Simulation summary

Task: estimate the DFT-LDA result for ZrV3Co4Ge4 (Pm).
Answer: density of states within about 0.4 eV of the Fermi energy 0.895 states/eV per atom

Q: What does r2SCAN meta-GGA give for orthorhombic Mg4NiRhCo2Sb4 (I222)?
A: The density of states within about 0.4 eV of the Fermi energy is 0.419 states/eV per atom, the degree of spin polarisation around E_F is -9.24 % and the largest single-site spin moment (m_max) is 1.212 μB.

Task: estimate the BLYP result for ScNbN2 (P-6m2).
Answer: density of states within about 0.4 eV of the Fermi energy 0.207 states/eV per atom

Task: estimate the HSE12 result for tetragonal LiZrCoPb (P4_222).
Answer: density of states within about 0.4 eV of the Fermi energy 0.285 states/eV per atom, degree of spin polarisation around E_F 10.62 % and largest single-site spin moment (m_max) 1.905 μB

Q: What does DFT (PBEsol) give for monoclinic Ti2NbVO8 (P2/m) (+1.5% biaxial strain in the (001) plane, other dimensions held)?
A: The density of states within about 0.4 eV of the Fermi energy is 0.344 states/eV per atom, the degree of spin polarisation around E_F is 74.76 %, the largest single-site spin moment (m_max) is 1.573 μB, the E_strain is 6.150 meV atom⁻¹ and the avg. in-plane stress (+ = tension) is 6.705 GPa.

Task: estimate the DFT (PBEsol) result for NiAu2 (Cmcm) (remark: doubtful: it relaxed to a cell whose proportions differ from the given one's by over 8%).
Answer: density of states within about 0.4 eV of the Fermi energy 1.096 states/eV per atom and frequency of the highest optical mode at Γ in the computed cell 193.7 cm^-1

Q: What does v2-sregTM give for Pd2PtNi9 (P4/mmm)?
A: The density of states within about 0.4 eV of the Fermi energy is 1.251 states/eV per atom, the degree of spin polarisation around E_F is -67.97 % and the largest single-site spin moment (m_max) is 0.777 μB.

Q: What does r2SCAN meta-GGA give for Sr8AuN4 (R-3m) (+2.4% shear strain between [11-20] and [0001])?
A: The density of states within about 0.4 eV of the Fermi energy is 0.239 states/eV per atom, the E_strain is 0.473 meV atom⁻¹ and the shear stress is 0.202 GPa.